At the HSE06 hybrid DFT level, the Au-Pd-In compound Au2Pd3In (P-6m2) shows a formation energy per atom of 0.02 eV per atom. At the r2SCAN meta-GGA level, GaAl2PAs2 (Imm2) shows a formation energy per atom of -0.60 eV per atom. According to r²SCAN+rVV10, the Ir-Ga-Al compound IrGaAl2 (Cmcm) has a formation energy per atom of -0.53 eV per atom. According to AM05, Mg2Zn2SeTe3 (P-4m2) (remark: doubtful: it includes the strain energy of another functional's geometry) has a formation energy per atom of -0.63 eV per atom. According to r²SCAN+SOC, the Ti-Zn-In compound Ti3Zn2In (P4/mmm) has a formation energy per atom of -0.23 eV per atom. According to r²SCAN-L, magnesium cadmium zinc selenide (Mg2CdZnSe4) (Amm2) has a formation energy per atom of -1.05 eV per atom. At the HSE06 hybrid DFT level, La2Pd2ZnHgGa4 (C222) shows a formation energy per atom of -0.73 eV per atom. At the GGA-PBEsol level, HgGePAs (I2_12_12_1) shows a formation energy per atom of 0.02 eV per atom. According to GGA-PBEsol, Ag3SbO4 (R3c) has a formation energy per atom of -0.51 eV per atom. At the HSE06 hybrid DFT level, Au2AgGa (P4/mmm) (remark: doubtful: it includes the strain energy of another functional's geometry) shows a formation energy per atom of -0.09 eV per atom. At the HSE06 hybrid DFT level, barium copper phosphide (BaCu2P4) (Fddd) shows a formation energy per atom of -0.38 eV per atom. At the AM05 level, the W-Ru-In compound WRu3In2 (P4/mmm) shows a formation energy per atom of 0.06 eV per atom.